{"compound": "O-precovered Ru(0001) (0.25 ML, hcp sites, 2×2)", "system": "surface Ru atom (bonded to O, H and 9 Ru; 1.2 Å below the adsorbate-free surface's top heavy atom; one of 3 alike) beside intact adsorbed SiH(NMe2)3, surface coverage 0.99 nm⁻²", "method": "r2SCAN+rVV10", "remark": "at best metastable, as a reacted form is lower", "r(Ru-O) [angstrom]": 2.02, "r(Ru-H) [angstrom]": 2.03, "minimum bond distance r_min(Ru–Ru) [angstrom]": 2.58, "longest Ru–Ru bond [angstrom]": 2.83}